First-principles data

According to rev-vdW-DF2, CH2CH_ad → C2H2_ad + H_ad on PtSi (011) (Si-terminated, axes b < a < c) has a C–H distance in the transition state, breaking bond of 1.39 angstrom, an absolute value of the transition-state imaginary frequency, frozen slab of 901 cm^-1, a net adsorbate charge at the transition state from Bader analysis of -1.03 e and a zero-point vibrational energy correction to the forward reaction barrier of -0.16 eV.
According to rev-vdW-DF2, (CH3)3CN(ad) → CH3C(CH2)(CH3)N(ad) + H(ad) on β-Mo2N(001) (Mo/N-terminated) has a C–H distance in the transition state, breaking bond of 1.50 angstrom, an absolute value of the transition-state imaginary frequency, frozen slab of 966 cm^-1, a net adsorbate charge at the transition state from Bader analysis of -1.18 e and a zero-point vibrational energy correction to the forward reaction barrier of -0.16 eV.
At the rev-vdW-DF2 level, the reaction Ir(Cp)* → Ir(cyclo[CCHCHCHCH])* + H* on Ir(111) shows a C–H distance in the transition state, breaking bond of 1.38 angstrom, an absolute value of the transition-state imaginary frequency, frozen slab of 535 cm^-1, a net adsorbate charge at the transition state from Bader analysis of 0.19 e and a zero-point vibrational energy correction to the forward reaction barrier of -0.16 eV.
At the rev-vdW-DF2 level, the reaction of adsorbed cyclo[C(CH2CH3)(O)CHCHCHCH] with adsorbed O to adsorbed cyclo[C(CH2CH3)(O)CCHCHCH] and OH on Ru(10-15) shows a C–H distance in the transition state, breaking bond of 1.39 angstrom, a H-O bond length in the transition state (forming bond) of 1.33 angstrom, an absolute value of the transition-state imaginary frequency, frozen slab of 1470 cm^-1, a net adsorbate charge at the transition state from Bader analysis of -1.63 e and a zero-point vibrational energy correction to the forward reaction barrier of -0.19 eV.
At the rev-vdW-DF2 level, dissociation of adsorbed CH3NCH2 into CH3NCH* and H* on Al-terminated Al3Ti(110) shows a C–H distance in the transition state, breaking bond of 1.57 angstrom, an absolute value of the transition-state imaginary frequency, frozen slab of 755 cm^-1, a net adsorbate charge at the transition state from Bader analysis of -1.89 e and a zero-point vibrational energy correction to the forward reaction barrier of -0.16 eV.
According to rev-vdW-DF2, C2H4(a) → CH2CH(a) + H(a) on the Pt(111) facet has a C–H distance in the transition state, breaking bond of 1.53 angstrom, an absolute value of the transition-state imaginary frequency, frozen slab of 764 cm^-1, a net adsorbate charge at the transition state from Bader analysis of 0.05 e and a zero-point vibrational energy correction to the forward reaction barrier of -0.15 eV.
At the rev-vdW-DF2 level, dissociation of adsorbed CH2CCHCCH into CHCCHCCH* and H* on Al-terminated RuAl(100) shows a C–H distance in the transition state, breaking bond of 1.77 angstrom, an absolute value of the transition-state imaginary frequency, frozen slab of 827 cm^-1, a net adsorbate charge at the transition state from Bader analysis of -4.02 e and a zero-point vibrational energy correction to the forward reaction barrier of -0.15 eV.
At the rev-vdW-DF2 level, the reaction Cu(hfac)* → Cu(CF3C(O)CC(CF3)O)* + H* on Al-terminated θ-CuAl2(001) (hfac: hexafluoroacetylacetonate) (remark: the barrier may be too low, as DFT didn't follow the whole path) shows a C–H distance in the transition state, breaking bond of 1.93 angstrom, an absolute value of the transition-state imaginary frequency, frozen slab of 774 cm^-1, a net adsorbate charge at the transition state from Bader analysis of -3.48 e and a zero-point vibrational energy correction to the forward reaction barrier of -0.19 eV.
At the rev-vdW-DF2 level, the reaction Ti(N(CH3)2)2Cl2* → Ti(CH3NCH2)(N(CH3)2)Cl2* + H* on N/Ti-terminated TiN(100) (remark: the barrier may be too low, as DFT didn't follow the whole path) shows a C–H distance in the transition state, breaking bond of 1.74 angstrom, an absolute value of the transition-state imaginary frequency, frozen slab of 353 cm^-1, a net adsorbate charge at the transition state from Bader analysis of -0.74 e and a zero-point vibrational energy correction to the forward reaction barrier of -0.18 eV.
According to rev-vdW-DF2, bond scission in CHCHCH* yielding CHCCH* + H* on hexagonal MoSi2(10-11) terminated by Si atoms has a C–H distance in the transition state, breaking bond of 1.62 angstrom, an absolute value of the transition-state imaginary frequency, frozen slab of 927 cm^-1, a net adsorbate charge at the transition state from Bader analysis of -2.76 e and a zero-point vibrational energy correction to the forward reaction barrier of -0.22 eV.
At the rev-vdW-DF2 level, the reaction cyclo[C(CHCH3)CHCHCHCH]* + O* → cyclo[C(CHCH2)CHCHCHCH]* + OH* on Co(0001) shows a C–H distance in the transition state, breaking bond of 1.50 angstrom, a H-O bond length in the transition state (forming bond) of 1.28 angstrom, an absolute value of the transition-state imaginary frequency, frozen slab of 1498 cm^-1, a net adsorbate charge at the transition state from Bader analysis of -1.43 e and a zero-point vibrational energy correction to the forward reaction barrier of -0.19 eV.
According to rev-vdW-DF2, the decomposition of CH3CHCHC* into CH3CCHC* and H* over Ni/Si-terminated NiSi(010) (lattice constants ordered b < a < c) has a C–H distance in the transition state, breaking bond of 1.74 angstrom, an absolute value of the transition-state imaginary frequency, frozen slab of 772 cm^-1, a net adsorbate charge at the transition state from Bader analysis of -2.12 e and a zero-point vibrational energy correction to the forward reaction barrier of -0.16 eV.
At the rev-vdW-DF2 level, conversion of the ring species cyclo[CCHCHCHCH]* to cyclo[CCCHCHCH]* with release of H* onto Al/Ir-terminated IrAl(110) shows a C–H distance in the transition state, breaking bond of 1.43 angstrom, an absolute value of the transition-state imaginary frequency, frozen slab of 602 cm^-1, a net adsorbate charge at the transition state from Bader analysis of -1.16 e and a zero-point vibrational energy correction to the forward reaction barrier of -0.13 eV.
At the rev-vdW-DF2 level, the loss of one H atom from surface-bound Ta(CH3CH(CH2)CH3)Cl4 yielding Ta(CH3C(CH2)CH3)Cl4 and H adsorbates on aluminum-terminated Al3Ta(110) (remark: the barrier may be too low, as DFT didn't follow the whole path) shows a C–H distance in the transition state, breaking bond of 1.63 angstrom, an absolute value of the transition-state imaginary frequency, frozen slab of 729 cm^-1, a net adsorbate charge at the transition state from Bader analysis of -2.07 e and a zero-point vibrational energy correction to the forward reaction barrier of -0.13 eV.
According to rev-vdW-DF2, *CH2C(O)CHNCH + *O → *CH2C(O)CHNC + *OH on Cu(111) has a C–H distance in the transition state, breaking bond of 1.32 angstrom, a H-O bond length in the transition state (forming bond) of 1.30 angstrom, an absolute value of the transition-state imaginary frequency, frozen slab of 1319 cm^-1, a net adsorbate charge at the transition state from Bader analysis of -1.49 e and a zero-point vibrational energy correction to the forward reaction barrier of -0.13 eV.
At the rev-vdW-DF2 level, formation of cyclo[CH2CH2CHCHCH]* and H* from cyclo[CH2CH2CH2CHCH]* on the Rh(111) facet shows a C–H distance in the transition state, breaking bond of 1.42 angstrom, an absolute value of the transition-state imaginary frequency, frozen slab of 693 cm^-1, a net adsorbate charge at the transition state from Bader analysis of -0.03 e and a zero-point vibrational energy correction to the forward reaction barrier of -0.17 eV.
According to rev-vdW-DF2, dissociation of adsorbed HCO into CO* and H* on Si-terminated Mo3Si(110) (remark: the saddle is mainly another motion than the bond's breaking) has a C–H distance in the transition state, breaking bond of 1.16 angstrom, an absolute value of the transition-state imaginary frequency, frozen slab of 203 cm^-1, a net adsorbate charge at the transition state from Bader analysis of -0.40 e and a zero-point vibrational energy correction to the forward reaction barrier of -0.05 eV.
According to rev-vdW-DF2, CH3CHCH2* dissociation to CH3CCH2* + H* on the (110) face of the γ phase of TiAl, Al-terminated has a C–H distance in the transition state, breaking bond of 1.51 angstrom, an absolute value of the transition-state imaginary frequency, frozen slab of 995 cm^-1, a net adsorbate charge at the transition state from Bader analysis of -1.98 e and a zero-point vibrational energy correction to the forward reaction barrier of -0.19 eV.
According to rev-vdW-DF2, the reaction CH3NCH2* → CH3NCH* + H* on Ni-terminated δ-Ni2Si(100) (axes b < a < c) has a C–H distance in the transition state, breaking bond of 1.54 angstrom, an absolute value of the transition-state imaginary frequency, frozen slab of 833 cm^-1, a net adsorbate charge at the transition state from Bader analysis of -0.27 e and a zero-point vibrational energy correction to the forward reaction barrier of -0.16 eV.
At the rev-vdW-DF2 level, (CH3)3CN* dissociation to CH3C(CH2)(CH3)N* + H* on Cl/Mo(110) with 7.1 Cl atoms/nm² (slab area 1.12 × 10⁻¹⁴ cm² per cell) (remark: the layer rearranges into a higher form than its reference, and a lower one may exist) shows a C–H distance in the transition state, breaking bond of 1.65 angstrom, an absolute value of the transition-state imaginary frequency, frozen slab of 867 cm^-1, a net adsorbate charge at the transition state from Bader analysis of -1.14 e and a zero-point vibrational energy correction to the forward reaction barrier of -0.17 eV.
At the rev-vdW-DF2 level, the reaction W((CH3)3CN)* + O* → W(CH3C(CH2)(CH3)N)* + OH* on W(110) (remark: the barrier may be far too high, as the path may not begin at the reactant's lowest pose) shows a C–H distance in the transition state, breaking bond of 1.51 angstrom, a H-O bond length in the transition state (forming bond) of 1.19 angstrom, an absolute value of the transition-state imaginary frequency, frozen slab of 1174 cm^-1, a net adsorbate charge at the transition state from Bader analysis of -1.73 e and a zero-point vibrational energy correction to the forward reaction barrier of -0.15 eV.
At the rev-vdW-DF2 level, *CH3NC(CH3)NC + *O → *CH2NC(CH3)NC + *OH on Ni(111) shows a C–H distance in the transition state, breaking bond of 1.56 angstrom, a H-O bond length in the transition state (forming bond) of 1.10 angstrom, an absolute value of the transition-state imaginary frequency, frozen slab of 869 cm^-1, a net adsorbate charge at the transition state from Bader analysis of -1.17 e and a zero-point vibrational energy correction to the forward reaction barrier of -0.16 eV.
According to rev-vdW-DF2, the reaction Ti(CH3CH(CH3)O)4* → Ti(CH3CH(CH3)O)3(CH3C(CH3)O)* + H* on Si-terminated C54-TiSi2(111) (remark: DFT didn't follow the whole path) has a C–H distance in the transition state, breaking bond of 1.87 angstrom, an absolute value of the transition-state imaginary frequency, frozen slab of 408 cm^-1, a net adsorbate charge at the transition state from Bader analysis of -1.10 e and a zero-point vibrational energy correction to the forward reaction barrier of -0.21 eV.
At the rev-vdW-DF2 level, the bond-breaking step that turns adsorbed CH3CHO into adsorbed CH3CO plus hydrogen adatom on Al/Rh-terminated RhAl(110) shows a C–H distance in the transition state, breaking bond of 1.52 angstrom, an absolute value of the transition-state imaginary frequency, frozen slab of 626 cm^-1, a net adsorbate charge at the transition state from Bader analysis of -0.76 e and a zero-point vibrational energy correction to the forward reaction barrier of -0.15 eV.
According to rev-vdW-DF2, dissociation of adsorbed CH3NCCH2 into CH2CNCH2* and H* on Si-terminated NiSi2(111) has a C–H distance in the transition state, breaking bond of 1.76 angstrom, an absolute value of the transition-state imaginary frequency, frozen slab of 603 cm^-1, a net adsorbate charge at the transition state from Bader analysis of -2.12 e and a zero-point vibrational energy correction to the forward reaction barrier of -0.16 eV.
At the rev-vdW-DF2 level, the reaction cyclo[CH2CH2CH2CHCH]* → cyclo[CH2CH2CHCHCH]* + H* on Ru/Si-terminated CsCl-type RuSi(110) shows a C–H distance in the transition state, breaking bond of 1.67 angstrom, an absolute value of the transition-state imaginary frequency, frozen slab of 709 cm^-1, a net adsorbate charge at the transition state from Bader analysis of -0.21 e and a zero-point vibrational energy correction to the forward reaction barrier of -0.14 eV.
According to rev-vdW-DF2, the reaction CH3CCH* → CH3CC* + H* on N-terminated ε-TaN(10-11) has a C–H distance in the transition state, breaking bond of 1.87 angstrom, an absolute value of the transition-state imaginary frequency, frozen slab of 818 cm^-1, a net adsorbate charge at the transition state from Bader analysis of -1.42 e and a zero-point vibrational energy correction to the forward reaction barrier of -0.14 eV.
According to rev-vdW-DF2, the reaction cyclo[C(CH2CH3)CH2CH2CH2CH]* → cyclo[C(CH2CH3)CH2CH2CHCH]* + H* on Si-terminated CoSi2(111) has a C–H distance in the transition state, breaking bond of 1.45 angstrom, an absolute value of the transition-state imaginary frequency, frozen slab of 975 cm^-1, a net adsorbate charge at the transition state from Bader analysis of -0.28 e and a zero-point vibrational energy correction to the forward reaction barrier of -0.18 eV.
At the rev-vdW-DF2 level, the bond-breaking step that turns adsorbed CH3CC into adsorbed CH2CC plus hydrogen adatom on Al/Ni-terminated NiAl(110) shows a C–H distance in the transition state, breaking bond of 1.55 angstrom, an absolute value of the transition-state imaginary frequency, frozen slab of 1016 cm^-1, a net adsorbate charge at the transition state from Bader analysis of -1.73 e and a zero-point vibrational energy correction to the forward reaction barrier of -0.14 eV.
At the rev-vdW-DF2 level, conversion of the ring species cyclo[C(CH3)CH2CH2CH2CH2]* to cyclo[C(CH3)CH2CH2CH2CH]* with release of H* onto Al/Sc-terminated Al3Sc(111) shows a C–H distance in the transition state, breaking bond of 1.48 angstrom, an absolute value of the transition-state imaginary frequency, frozen slab of 797 cm^-1, a net adsorbate charge at the transition state from Bader analysis of -0.69 e and a zero-point vibrational energy correction to the forward reaction barrier of -0.14 eV.